Within PBEsol, the Si(001) surface with 2 added B and 4 added H (configuration 707014) is found to have a net change in energy since the start of -1.64 eV.